Relaxed structures from a DFT study of randomly placed Mo atoms on Ni sites in NiSi (Pnma); 3.1 per 100 lattice sites, or 6% of the Ni sites

They can include metastable forms, forms that only their symmetry keeps from distorting, and reference structures, such as a clean host or a free molecule. Many lattices were held, and may come from another functional. Learned potentials proposed many of the starting structures, and made any amorphous part.

A periodic cell (6 Mo, 90 Ni and 96 Si atoms), relaxed in PBEsol with the lattice free:
192
Lattice="-0.0001 6.4662 -11.3937 -10.5027 -6.4435 -5.6836 -10.4957 6.4369 5.6794" pbc="T T T"
Ni -10.549 -0.803 -15.357
Si -12.163 0.83 -14.688
Si -8.88 2.429 -13.958
Si -14.105 2.415 -13.818
Mo -5.127 4.058 -13.336
Ni -10.508 4.026 -13.222
Ni -15.705 4.056 -13.206
Ni -10.526 0.82 -13.149
Ni -7.87 3.927 -12.587
Ni -13.128 4.054 -12.492
Ni -13.105 0.84 -12.443
Mo -7.833 0.895 -12.412
Si -16.742 5.632 -11.91
Si -11.482 5.642 -11.866
Si -11.507 -0.786 -11.78
Si -11.512 2.456 -11.844
Si -6.245 5.567 -11.783
Si -6.048 2.544 -11.728
Si -9.636 4.044 -11.063
Si -14.811 4.064 -10.961
Si -4.235 4.092 -10.979
Si -14.766 0.829 -10.893
Si -9.754 0.751 -10.882
Si -9.597 -2.367 -10.799
Ni -7.941 5.488 -10.352
Ni -18.413 5.604 -10.412
Ni -13.198 -0.806 -10.261
Mo -7.961 2.404 -10.282
Ni -13.173 2.481 -10.3
Ni -13.187 5.666 -10.343
Ni -2.628 5.662 -10.324
Ni -7.927 -0.585 -10.201
Ni -10.577 5.617 -9.663
Ni -15.803 5.699 -9.672
Ni -10.556 -4.026 -9.565
Ni -15.78 2.449 -9.613
Ni -10.59 2.487 -9.59
Ni -5.216 2.455 -9.56
Ni -5.26 5.669 -9.587
Ni -10.674 -0.819 -9.524
Si -17.449 7.281 -9.07
Si -12.224 0.862 -8.964
Si -17.395 4.085 -8.956
Si -12.221 4.08 -8.963
Si -12.149 7.239 -9.006
Si -6.933 7.215 -9.013
Si -12.231 -2.45 -8.939
Si -6.852 4.085 -8.871
Si -1.66 4.082 -8.947
Si -6.879 0.826 -8.81
Si -19.367 5.637 -8.204
Si -8.896 5.667 -8.193
Si -13.963 8.807 -8.206
Si -8.835 8.814 -8.207
Si -8.884 -0.793 -8.111
Si -14.098 2.443 -8.073
Si -3.516 2.433 -8.07
Si -14.133 5.691 -8.12
Si -3.534 5.673 -8.105
Si -14.072 -0.811 -8.048
Si -8.828 2.446 -7.898
Ni -10.482 -2.431 -7.473
Ni -15.728 0.794 -7.486
Ni -10.525 0.822 -7.451
Ni -5.115 0.797 -7.471
Ni -10.514 4.066 -7.471
Ni -5.103 4.065 -7.456
Ni -15.652 7.417 -7.487
Ni -10.466 10.449 -7.524
Ni -15.645 4.052 -7.425
Ni -5.148 7.237 -7.442
Ni -10.508 7.262 -7.443
Ni -13.132 -2.474 -6.751
Ni -7.836 -2.358 -6.789
Ni -13.112 0.822 -6.754
Ni -13.13 4.099 -6.758
Ni -7.844 4.272 -6.766
Ni -13.046 7.231 -6.768
Ni -7.832 10.348 -6.837
Ni -12.987 10.49 -6.849
Ni -7.871 0.684 -6.73
Ni -2.554 4.049 -6.739
Mo -7.791 7.207 -6.679
Mo -18.279 4.131 -6.636
Si -11.455 -4.03 -6.151
Si -11.509 -0.829 -6.158
Si -6.151 2.435 -6.245
Si -11.514 2.455 -6.166
Si -11.434 12.095 -6.197
Si -6.182 -0.777 -6.123
Si -16.632 2.386 -6.091
Si -11.464 5.656 -6.096
Si -16.545 5.766 -6.073
Si -11.463 8.885 -6.131
Si -6.113 8.914 -6.128
Si -6.089 5.578 -6.036
Si -9.553 -5.661 -5.27
Si -9.543 -2.373 -5.294
Si -14.799 0.819 -5.251
Si -9.682 0.754 -5.269
Si -4.257 0.811 -5.31
Si -9.649 4.13 -5.279
Si -9.543 10.453 -5.314
Si -14.835 -2.451 -5.233
Si -14.783 4.044 -5.203
Si -4.269 4.014 -5.222
Si -14.703 7.276 -5.207
Si -9.578 7.261 -5.141
Ni -7.958 -4.024 -4.742
Mo -7.971 2.445 -4.736
Ni -13.175 -4.054 -4.627
Ni -13.203 -0.836 -4.637
Ni -7.956 -0.679 -4.63
Ni -18.404 2.359 -4.558
Ni -13.15 2.432 -4.601
Ni -2.676 2.392 -4.61
Ni -13.139 5.627 -4.572
Ni -13.151 8.93 -4.607
Ni -7.885 8.97 -4.617
Ni -7.896 5.47 -4.521
Ni -10.581 -4.003 -3.989
Ni -5.273 -0.694 -3.994
Ni -5.252 2.362 -3.953
Ni -10.596 -0.858 -3.925
Ni -15.799 -0.797 -3.94
Ni -15.777 2.416 -3.902
Ni -10.608 2.427 -3.94
Ni -5.248 5.637 -3.876
Ni -15.707 5.677 -3.883
Ni -10.571 5.67 -3.851
Ni -10.556 8.913 -3.917
Si -6.992 -2.388 -3.448
Si -17.432 4.101 -3.388
Si -6.937 7.249 -3.385
Si -12.226 -2.442 -3.304
Si -17.436 0.785 -3.271
Si -12.176 0.789 -3.311
Si -1.646 0.809 -3.282
Si -12.16 7.291 -3.285
Si -6.938 0.806 -3.215
Si -12.161 4.017 -3.24
Si -6.874 3.978 -3.188
Si -3.462 -0.737 -2.475
Si -8.817 8.954 -2.478
Si -14.084 -0.803 -2.44
Si -8.842 -0.845 -2.428
Si -19.299 2.434 -2.408
Si -14.088 2.429 -2.388
Si -8.833 2.391 -2.398
Si -3.641 2.368 -2.39
Si -14.025 5.612 -2.376
Si -8.796 5.656 -2.359
Ni -15.717 0.784 -1.814
Ni -10.461 0.767 -1.788
Ni -15.739 4.048 -1.79
Ni -10.426 4.017 -1.763
Ni -10.434 7.298 -1.78
Ni -5.218 0.634 -1.746
Ni -5.201 4.047 -1.731
Ni -10.501 10.498 -1.73
Ni -18.345 0.798 -1.1
Ni -13.078 0.794 -1.11
Ni -2.556 0.829 -1.071
Ni -13.025 7.246 -1.082
Ni -7.838 7.386 -1.11
Ni -7.849 0.753 -1.045
Ni -13.081 4.01 -1.04
Ni -7.817 4.003 -1.029
Si -6.191 2.348 -0.489
Si -16.703 2.416 -0.504
Si -11.422 2.389 -0.48
Si -11.403 5.643 -0.475
Si -6.242 5.677 -0.465
Si -11.446 8.868 -0.417
Si -9.523 0.735 0.44
Si -14.796 0.784 0.356
Si -4.281 0.768 0.431
Si -9.528 4.022 0.442
Si -9.536 7.286 0.417
Si -14.791 4.025 0.496
Ni -13.12 2.367 1.019
Ni -7.902 2.387 1.02
Ni -13.099 5.649 1.029
Ni -7.908 5.659 1.057
Ni -15.794 2.32 1.647
Ni -10.518 2.371 1.711
Ni -5.308 2.358 1.742
Ni -10.496 5.657 1.744
Si -12.118 4.005 2.315
Si -6.918 4.002 2.35
Si -8.811 5.581 3.291
Ni -10.424 7.248 3.894

A periodic cell (6 Mo, 90 Ni and 96 Si atoms), relaxed in PBEsol with the lattice free:
192
Lattice="0.0219 -0.0053 -11.2706 -10.4024 -9.8808 0.0152 -10.3889 9.8667 0.0245" pbc="T T T"
Si -4.331 4.056 -10.87
Si -9.443 -5.75 -10.82
Si -14.78 -2.562 -10.822
Si -9.375 -2.495 -10.815
Si -4.236 -2.477 -10.805
Si -9.426 0.813 -10.825
Si -4.214 0.853 -10.782
Si -14.559 4.116 -10.779
Si -9.429 4.081 -10.793
Si -14.711 0.921 -10.743
Si -9.508 7.405 -10.736
Si -9.535 -9.018 -10.617
Mo -13.077 -0.855 -10.339
Mo -13.054 -4.141 -10.219
Ni -7.809 -4.146 -10.17
Ni -7.805 -0.812 -10.204
Ni -2.637 -0.826 -10.19
Ni -12.969 2.376 -10.165
Ni -7.823 2.424 -10.196
Ni -7.865 5.733 -10.204
Ni -13.002 5.755 -10.186
Ni -13.063 -7.269 -10.113
Ni -7.82 -7.22 -10.119
Ni -18.246 -0.94 -10.055
Ni -15.701 -4.214 -9.478
Ni -10.34 -4.096 -9.463
Ni -5.206 -4.124 -9.511
Ni -15.706 -0.851 -9.505
Ni -10.358 -0.843 -9.546
Ni -5.21 -0.821 -9.511
Ni -10.397 2.446 -9.488
Ni -5.249 2.449 -9.49
Ni -10.452 5.703 -9.499
Ni -10.459 -7.347 -9.388
Ni -15.603 2.58 -9.439
Ni -10.471 9.031 -9.425
Si -17.261 0.862 -8.994
Si -6.825 -2.473 -8.904
Si -11.989 0.768 -8.852
Si -6.836 0.808 -8.883
Si -1.695 0.87 -8.916
Si -12.043 4.064 -8.896
Si -6.868 4.084 -8.891
Si -12.055 7.382 -8.886
Si -6.837 -5.696 -8.794
Si -17.25 -2.558 -8.843
Si -11.989 -2.46 -8.817
Si -12.003 -5.725 -8.731
Si -8.701 -7.362 -7.971
Si -13.903 -0.845 -7.987
Si -8.699 -0.818 -8
Si -3.533 -0.829 -7.984
Si -13.887 2.47 -7.967
Si -8.719 2.458 -7.972
Si -13.896 5.743 -7.981
Si -8.748 5.706 -8.007
Si -13.901 -4.169 -7.924
Si -8.715 -4.105 -7.914
Si -19.131 -0.884 -7.895
Si -3.557 2.493 -7.942
Ni -15.507 0.843 -7.483
Ni -10.372 -9.053 -7.423
Ni -15.483 -2.56 -7.43
Ni -5.128 -2.481 -7.386
Ni -10.303 -2.423 -7.351
Ni -5.151 0.819 -7.37
Ni -10.35 4.102 -7.362
Ni -10.385 7.339 -7.375
Ni -10.313 -5.775 -7.277
Ni -10.311 0.815 -7.35
Ni -15.5 4.145 -7.329
Ni -5.17 4.11 -7.342
Ni -18.126 0.841 -6.783
Ni -7.712 -2.442 -6.682
Ni -12.881 0.839 -6.682
Ni -7.737 0.819 -6.677
Ni -2.591 0.813 -6.699
Ni -12.941 4.105 -6.668
Ni -7.754 4.097 -6.676
Ni -7.79 7.284 -6.719
Ni -12.952 7.377 -6.678
Ni -12.949 -5.795 -6.58
Ni -7.745 -5.752 -6.612
Ni -12.874 -2.472 -6.637
Si -16.395 -0.844 -6.23
Si -0.968 -0.824 -6.154
Si -11.352 -7.454 -6.08
Si -11.289 -4.102 -6.061
Si -6.103 -4.101 -6.073
Si -11.307 -0.81 -6.051
Si -6.114 -0.83 -6.08
Si -16.492 2.429 -6.127
Si -11.294 2.467 -6.065
Si -6.136 2.465 -6.077
Si -6.143 5.774 -6.076
Si -11.351 5.72 -6.05
Si -9.517 -9.03 -5.263
Si -14.581 0.789 -5.261
Si -14.586 -2.476 -5.247
Si -4.232 -2.461 -5.171
Si -9.404 -2.447 -5.182
Si -4.28 0.796 -5.169
Si -9.573 7.295 -5.177
Si -14.686 -5.736 -5.105
Si -9.428 0.815 -5.134
Si -14.648 4.07 -5.122
Si -9.422 4.13 -5.15
Si -9.421 -5.772 -5.042
Mo -18.266 -0.889 -4.711
Ni -13.035 -4.118 -4.596
Ni -7.772 -4.1 -4.567
Ni -7.812 -0.824 -4.558
Ni -2.629 -0.818 -4.563
Ni -18.194 2.341 -4.609
Ni -2.694 2.404 -4.606
Ni -13.002 2.471 -4.587
Ni -7.826 2.471 -4.557
Ni -12.946 -0.811 -4.498
Ni -13.043 5.74 -4.535
Ni -7.857 5.83 -4.536
Ni -10.475 -7.495 -3.945
Ni -5.207 -4.095 -3.882
Ni -15.648 -3.997 -3.869
Ni -10.388 -4.028 -3.926
Ni -10.423 -0.851 -3.85
Ni -5.218 -0.842 -3.858
Ni -15.612 2.325 -3.907
Ni -10.405 2.49 -3.863
Ni -5.282 2.461 -3.883
Ni -10.525 9.04 -3.917
Mo -15.638 -0.861 -3.795
Ni -10.47 5.703 -3.82
Si -12.145 -5.799 -3.371
Si -6.78 -5.83 -3.369
Si -6.825 -2.463 -3.26
Si -6.844 0.81 -3.269
Si -12.059 4.086 -3.252
Si -6.862 4.167 -3.297
Si -12.044 -2.51 -3.248
Si -1.659 0.827 -3.243
Si -12.023 0.856 -3.24
Si -12.057 7.399 -3.243
Si -17.371 -2.519 -3.09
Si -17.303 0.83 -3.127
Si -8.687 -7.517 -2.463
Si -13.903 -4.144 -2.37
Si -8.588 -4.118 -2.382
Si -19.227 -0.778 -2.36
Si -3.581 2.427 -2.41
Si -13.926 2.478 -2.397
Si -8.71 2.463 -2.367
Si -8.727 -0.845 -2.348
Si -3.538 -0.803 -2.327
Si -13.909 5.751 -2.323
Si -8.772 5.779 -2.279
Si -13.837 -0.827 -2.178
Mo -10.298 -5.81 -1.892
Ni -10.252 -2.597 -1.785
Ni -10.294 0.837 -1.767
Ni -15.524 4.138 -1.758
Ni -5.189 4.134 -1.785
Ni -15.572 -2.62 -1.712
Ni -5.134 -2.483 -1.734
Ni -5.168 0.812 -1.742
Ni -15.478 0.887 -1.65
Ni -10.354 4.1 -1.726
Ni -10.406 7.4 -1.696
Ni -10.416 -8.91 -1.636
Ni -13.025 -5.855 -1.138
Ni -7.674 -5.861 -1.118
Ni -12.899 -2.551 -1.121
Ni -7.736 0.81 -1.063
Ni -12.926 0.95 -1.067
Ni -7.784 4.073 -1.057
Ni -18.266 -2.385 -0.956
Ni -7.689 -2.45 -1.048
Ni -2.563 0.869 -1.027
Ni -12.927 4.078 -1.047
Ni -12.949 7.412 -1.027
Mo -18.087 0.808 -0.789
Si -11.24 -0.881 -0.573
Si -6.158 -4.143 -0.451
Si -16.47 -0.954 -0.468
Si -6.152 2.46 -0.459
Si -11.263 -4.137 -0.441
Si -6.113 -0.823 -0.439
Si -0.956 -0.778 -0.441
Si -11.294 2.452 -0.426
Si -16.435 2.584 -0.354
Si -11.35 5.735 -0.437
Si -6.235 5.726 -0.448
Si -11.383 -7.332 -0.299

A periodic cell (6 Mo, 90 Ni and 96 Si atoms), relaxed in PBEsol with the lattice free:
192
Lattice="5.2807 0.0038 -11.3854 10.4835 6.4513 5.6549 5.2533 -12.9137 -0.0077" pbc="T T T"
Si 6.23 -2.421 -10.945
Ni 7.826 -7.244 -10.286
Ni 7.862 -4.044 -10.345
Ni 7.846 -0.847 -10.276
Ni 10.491 -10.561 -9.612
Ni 10.526 -7.153 -9.597
Ni 10.468 -4.05 -9.638
Ni 5.309 -0.784 -9.607
Si 14.161 -8.897 -9.07
Si 8.809 -8.907 -9.035
Si 8.839 -5.646 -8.97
Si 8.832 -2.465 -8.973
Si 8.868 0.796 -8.989
Si 12.282 -10.546 -8.238
Si 6.925 -4.055 -8.163
Si 12.17 -4.016 -8.199
Si 6.93 -7.243 -8.082
Si 12.344 -7.187 -8.059
Si 12.223 -0.806 -8.091
Si 6.926 -0.784 -7.995
Ni 15.84 -8.965 -7.524
Mo 10.631 -8.852 -7.477
Ni 15.843 -5.56 -7.543
Ni 5.299 -2.462 -7.451
Ni 10.593 -2.433 -7.518
Ni 10.625 0.83 -7.493
Ni 10.561 -11.945 -7.413
Ni 10.555 -5.726 -7.447
Ni 13.292 -9.029 -6.896
Ni 7.853 -8.871 -6.756
Ni 7.915 -5.592 -6.774
Ni 13.197 -5.443 -6.844
Ni 7.909 -2.531 -6.848
Ni 13.194 -2.491 -6.808
Ni 7.96 0.897 -6.815
Ni 13.203 3.931 -6.822
Ni 13.204 0.834 -6.75
Si 14.878 -7.26 -6.345
Si 9.639 -0.806 -6.258
Si 9.566 -4.019 -6.157
Si 4.316 -0.773 -6.186
Si 14.787 -0.84 -6.154
Si 14.842 2.418 -6.159
Si 9.492 -7.235 -6.075
Si 14.854 -3.996 -6.139
Si 9.6 2.379 -6.098
Si 9.497 -10.467 -6.033
Si 16.637 -5.579 -5.354
Si 6.244 -5.588 -5.289
Si 11.375 -5.505 -5.264
Si 6.097 -2.534 -5.278
Si 11.497 -2.451 -5.317
Si 16.755 -2.442 -5.268
Si 16.696 0.785 -5.271
Si 11.412 3.958 -5.31
Si 6.203 -8.852 -5.17
Si 11.521 0.832 -5.237
Si 6.161 0.905 -5.243
Si 11.362 -9.047 -5.124
Mo 12.983 -7.285 -4.897
Mo 18.326 -7.242 -4.769
Mo 7.789 -0.847 -4.783
Ni 13.093 -0.845 -4.657
Ni 7.819 -10.514 -4.583
Ni 7.843 -7.207 -4.594
Ni 18.322 -4.167 -4.623
Ni 13.115 -4.09 -4.62
Ni 7.848 -3.898 -4.611
Ni 2.619 -0.841 -4.621
Ni 7.87 2.383 -4.552
Ni 13.127 2.534 -4.633
Ni 15.671 -7.272 -4.043
Ni 5.246 -7.131 -3.979
Ni 5.146 -0.821 -3.97
Ni 10.521 -0.845 -3.994
Ni 15.712 -0.838 -3.952
Ni 15.708 2.413 -3.969
Ni 10.364 -7.174 -3.904
Ni 5.177 -4.118 -3.889
Ni 15.696 -4.014 -3.93
Ni 10.474 -3.937 -3.896
Ni 10.46 2.393 -3.896
Ni 10.431 -10.571 -3.762
Si 14.07 0.824 -3.37
Si 8.848 -8.861 -3.318
Si 14.069 -8.855 -3.287
Si 14.088 -5.7 -3.308
Si 8.828 -5.534 -3.284
Si 3.587 -2.454 -3.29
Si 14.083 -2.444 -3.297
Si 3.55 0.746 -3.264
Si 14.117 4.071 -3.257
Si 19.351 -5.668 -3.224
Si 8.845 -2.383 -3.211
Si 8.841 0.757 -3.243
Si 17.427 -7.254 -2.474
Si 12.158 -7.238 -2.514
Si 6.918 -0.853 -2.473
Si 12.215 -0.838 -2.48
Si 7.026 -10.539 -2.412
Si 7.02 -7.166 -2.419
Si 17.395 -4.064 -2.413
Si 6.873 -4.025 -2.386
Si 12.202 -4.043 -2.395
Si 1.656 -0.821 -2.391
Si 12.188 2.435 -2.422
Si 6.924 2.405 -2.244
Mo 5.346 -8.856 -1.837
Ni 10.507 -8.82 -1.764
Ni 5.283 -5.772 -1.752
Ni 15.776 -5.695 -1.799
Ni 10.556 -5.616 -1.761
Ni 5.272 -2.405 -1.765
Ni 10.575 -2.402 -1.775
Ni 15.799 -2.41 -1.777
Ni 5.269 0.69 -1.763
Ni 10.598 0.746 -1.827
Ni 15.769 0.811 -1.844
Ni 10.571 4.088 -1.816
Ni 7.981 -8.844 -1.087
Ni 13.141 -8.74 -1.139
Ni 13.167 -5.705 -1.089
Ni 18.39 -5.66 -1.059
Ni 7.944 -5.569 -1.061
Ni 2.663 -2.465 -1.081
Ni 13.191 -2.396 -1.096
Ni 2.686 0.736 -1.065
Ni 7.904 0.659 -1.114
Ni 13.171 0.77 -1.138
Ni 13.169 4.047 -1.077
Ni 7.896 -2.416 -1.043
Si 9.617 2.417 -0.608
Si 9.558 -10.521 -0.536
Si 4.305 -4.083 -0.479
Si 14.803 -4.058 -0.487
Si 9.572 -3.996 -0.454
Si 9.556 -0.814 -0.45
Si 14.82 -0.781 -0.471
Si 14.753 2.384 -0.486
Si 14.804 -7.285 -0.436
Si 9.547 -7.211 -0.431
Si 4.262 -0.865 -0.4
Si 4.266 -7.275 -0.334
Si 6.23 -12.106 0.417
Si 11.373 -8.798 0.422
Si 11.487 -5.668 0.44
Si 16.697 -5.687 0.41
Si 6.218 -5.637 0.419
Si 11.466 -2.4 0.405
Si 6.116 0.696 0.398
Si 11.455 0.787 0.361
Si 11.454 4.045 0.415
Si 6.223 -8.859 0.519
Si 6.198 -2.424 0.45
Mo 7.8 2.399 0.899
Ni 7.888 -10.512 0.987
Ni 7.841 -4.008 1.033
Ni 13.072 -4.028 0.981
Ni 13.071 -0.775 1.008
Ni 13.056 2.391 1.037
Ni 13.103 -7.371 1.1
Ni 7.866 -7.221 1.089
Ni 7.846 -0.726 1.082
Ni 15.717 -4.105 1.677
Ni 10.457 -4.006 1.724
Ni 10.472 -0.792 1.741
Ni 5.166 2.375 1.698
Ni 10.508 2.379 1.694
Ni 15.707 -7.261 1.759
Ni 10.477 -7.206 1.803
Ni 5.181 -0.863 1.796
Si 14.052 -5.649 2.345
Si 14.056 -2.406 2.256
Si 8.831 -5.585 2.383
Si 8.832 -2.382 2.359
Si 8.855 0.817 2.438
Si 14.034 0.778 2.408
Si 8.865 3.979 2.436
Si 12.187 -3.993 3.169
Si 12.173 -0.814 3.244
Si 6.944 2.393 3.203
Si 12.155 2.387 3.242
Si 12.185 -7.278 3.361
Ni 15.793 -5.513 3.858
Ni 10.545 -2.406 3.882
Ni 10.534 0.754 3.919
Ni 10.576 3.999 3.885
Ni 13.154 -5.53 4.507
Ni 13.116 -2.441 4.556
Ni 13.122 0.8 4.601
Si 9.611 5.694 5.089
Si 14.781 -4.028 5.308
